Q: What does DFT (r2SCAN) give for SrGe4O9 (C2)?
A: The mean Sr-site bond distance (CN = 7) is 2.601 Å.